With DFT (r2SCAN), we obtain for an O atom (neighbours Ga at 1.92 Å (which has 4 O), In at 2.14 Å (4 O), In at 2.17 Å (6 O); 1.97 Å from the defect) at an O vacancy holding one H (charge 0; as H on metal; the missing O was bonded to 1 In and 2 Ga; nearest metals In at 1.7 Å, Ga at 1.8 Å, In at 2.7 Å, Ga at 2.8 Å and Ga at 3.3 Å) in amorphous In-Ga-Zn-O (In:Ga:Zn = 1:2:1) (remark: a learned potential made the glass; it may ionize in a larger cell; this form is never the stable one in HSE06) a net s spin on the atom (in its PAW sphere) of 0.007 electrons and a net p spin on the atom (in its PAW sphere) of 0.080 electrons.
Calculations on a Ga atom (neighbours O at 1.84, 1.85 and 1.86 Å; nearest metal Ga at 2.94 Å; 1.66 Å from the defect) with the most spin in its sphere at an O vacancy (charge +1; the missing O was bonded to 3 Ga; nearest metals Ga at 1.7 Å, Ga at 1.8 Å, Ga at 2.1 Å, Ga at 3.1 Å and Ga at 3.1 Å) in am-Ga2O3 with LAK on r2SCAN geometries (remark: a learned potential made the glass; this form is never the stable one in HSE06) yield a net s spin on the atom (in its PAW sphere) of 0.130 electrons, a net p spin on the atom (in its PAW sphere) of 0.116 electrons and a net d spin on the atom (in its PAW sphere) of 0.004 electrons.
With LAK on r2SCAN geometries, we obtain for an In atom (neighbours O at 2.02, 2.11, 2.17, 2.17 and 2.39 Å; nearest metal In at 3.14 Å; 4.36 Å from the defect) at an O vacancy holding one H (charge 0; as H on metal; the missing O was bonded to 3 In and 1 Zn; nearest metals Ga at 1.7 Å, In at 1.8 Å, In at 2.3 Å, Zn at 2.9 Å and In at 3.6 Å) in amorphous In-Ga-Zn-O (In:Ga:Zn = 2:1:1) (remark: a learned potential made the glass; this form is never the stable one in HSE06) a net s spin on the atom (in its PAW sphere) of 0.004 electrons, a net p spin on the atom (in its PAW sphere) of 0.001 electrons and a net d spin on the atom (in its PAW sphere) of 0.000 electrons.
With HSE06 on r2SCAN geometries, we obtain for an H atom (neighbours Zn at 1.70 Å (which has 4 O), Ga at 1.96 Å (4 O); nearest O at 2.15 and 2.32 Å) at interstitial H (charge 0; as H on metal; nearest metals Zn at 1.7 Å, Ga at 2.0 Å, Zn at 2.3 Å, Ga at 2.5 Å and Ga at 3.4 Å) in amorphous In-Ga-Zn-O (In:Ga:Zn = 1:1:2) (remark: a learned potential made the glass; the structure isn't a minimum in HSE06; this form is never the stable one in HSE06) a net s spin on the atom (in its PAW sphere) of 0.219 electrons.
With LAK on r2SCAN geometries, we obtain for a Ga atom (neighbours O at 1.84, 1.86 and 1.90 Å; nearest metal Zn at 2.68 Å; 3.86 Å from the defect) with the most spin in its sphere at an O vacancy holding one H (charge 0; as H on metal; the missing O was bonded to 1 Ga and 3 Zn; nearest metals Ga at 1.8 Å, Zn at 2.0 Å, Zn at 2.0 Å, Zn at 2.6 Å and In at 3.3 Å) in amorphous In-Ga-Zn-O (In:Ga:Zn = 1:3:6) (remark: a learned potential made the glass; this form is never the stable one in HSE06) a net s spin on the atom (in its PAW sphere) of 0.117 electrons, a net p spin on the atom (in its PAW sphere) of 0.113 electrons and a net d spin on the atom (in its PAW sphere) of 0.007 electrons.
Calculations on a Ga atom (neighbours O at 1.85, 1.85 and 1.85 Å; nearest metal Ga at 2.80 Å; 1.7 Å from the defect) with the most spin in its sphere at an O vacancy (charge +1; the missing O was bonded to 2 Ga and 2 Zn; nearest metals Ga at 1.7 Å, Zn at 2.0 Å, Ga at 2.5 Å, Zn at 2.7 Å and Zn at 2.9 Å) in amorphous GaZnO_x (Ga/Zn = 1/1) with LAK on r2SCAN geometries (remark: a learned potential made the glass; this form is never the stable one in HSE06) yield a net s spin on the atom (in its PAW sphere) of 0.099 electrons, a net p spin on the atom (in its PAW sphere) of 0.104 electrons and a net d spin on the atom (in its PAW sphere) of 0.004 electrons.
Calculations on a Zn atom (neighbours O at 1.91, 1.92 and 1.95 Å; nearest metal Zn at 2.69 Å; 2.02 Å from the defect) at an O vacancy (charge +1; the missing O was bonded to 1 In and 4 Zn; nearest metals Zn at 2.0 Å, Zn at 2.0 Å, Zn at 2.0 Å, In at 2.5 Å and Zn at 2.7 Å) in amorphous InZnO_x (In/Zn = 1/5) with DFT (r2SCAN) (remark: a learned potential made the glass; it may ionize in a larger cell; this form is never the stable one in HSE06) yield a net s spin on the atom (in its PAW sphere) of 0.024 electrons, a net p spin on the atom (in its PAW sphere) of 0.033 electrons and a net d spin on the atom (in its PAW sphere) of 0.009 electrons.
With HSE06 on r2SCAN geometries, we obtain for an O atom (neighbours Zn at 2.00 Å (which has 4 O), In at 2.12 Å (5 O), In at 2.16 Å (4 O), Zn at 2.49 Å (5 O); 2.7 Å from the defect) at an O vacancy (charge +1; the missing O was bonded to 3 In and 1 Zn; nearest metals Zn at 1.7 Å, In at 2.1 Å, In at 2.4 Å, In at 2.7 Å and In at 3.4 Å) in amorphous In-Ga-Zn-O (In:Ga:Zn = 3:1:2) (remark: a learned potential made the glass; it may ionize in a larger cell; this form is never the stable one in HSE06) a net s spin on the atom (in its PAW sphere) of 0.008 electrons and a net p spin on the atom (in its PAW sphere) of 0.087 electrons.
Calculations on an O atom (neighbours Ga at 1.87 Å (which has 4 O), Zn at 2.01 Å (4 O), Ga at 2.26 Å (5 O), In at 2.36 Å (5 O); H at 2.28 Å; 2.28 Å from the defect) at interstitial H (charge 0; as H on metal; nearest metals Zn at 1.7 Å, Zn at 1.8 Å, Ga at 2.9 Å, Ga at 3.0 Å and In at 3.1 Å) in amorphous In-Ga-Zn-O (In:Ga:Zn = 1:4:1) with LAK on r2SCAN geometries (remark: a learned potential made the glass; the structure isn't a minimum in HSE06; this form is never the stable one in HSE06) yield a net s spin on the atom (in its PAW sphere) of 0.006 electrons and a net p spin on the atom (in its PAW sphere) of 0.141 electrons.
With HSE06 on r2SCAN geometries, we obtain for a Ga atom (neighbours O at 1.84, 1.85, 1.89 and 2.03 Å; nearest metal Ga at 2.73 Å; 1.61 Å from the defect) at an O vacancy (charge +1; the missing O was bonded to 1 In, 1 Ga and 1 Zn; nearest metals Ga at 1.6 Å, Zn at 1.8 Å, In at 2.0 Å, Zn at 3.4 Å and In at 3.4 Å) in a-InGaZnO4 obtained at a quenching rate of 3 K ps⁻¹ (remark: a learned potential made the glass; this form is never the stable one in HSE06) a net s spin on the atom (in its PAW sphere) of 0.032 electrons, a net p spin on the atom (in its PAW sphere) of 0.030 electrons and a net d spin on the atom (in its PAW sphere) of 0.009 electrons.
Calculations on an O atom (neighbours Zn at 1.83 Å (which has 3 O), Zn at 2.00 Å (4 O), Zn at 2.01 Å (4 O), Zn at 2.18 Å (4 O); 2.49 Å from the defect) at an O vacancy (charge +1; the missing O was bonded to 4 Zn; nearest metals Zn at 2.0 Å, Zn at 2.0 Å, Zn at 2.1 Å, Zn at 2.2 Å and Zn at 2.8 Å) in amorphous GaZnO_x (Ga/Zn = 1/5) with DFT (r2SCAN) (remark: a learned potential made the glass; it may ionize in a larger cell; this form is never the stable one in HSE06) yield a net s spin on the atom (in its PAW sphere) of 0.005 electrons and a net p spin on the atom (in its PAW sphere) of 0.026 electrons.
Calculations on a Ga atom (neighbours O at 1.81, 1.82, 1.83 and 1.92 Å; nearest metal Ga at 2.87 Å; 3.07 Å from the defect) at an O vacancy (charge +1; the missing O was bonded to 2 Ga and 1 Zn; nearest metals Ga at 1.9 Å, Ga at 1.9 Å, Zn at 2.6 Å, Ga at 3.1 Å and Ga at 3.3 Å) in amorphous GaZnO_x (Ga/Zn = 5/1) with DFT (r2SCAN) (remark: a learned potential made the glass; this form is never the stable one in HSE06) yield a net s spin on the atom (in its PAW sphere) of -0.002 electrons, a net p spin on the atom (in its PAW sphere) of -0.003 electrons and a net d spin on the atom (in its PAW sphere) of 0.000 electrons.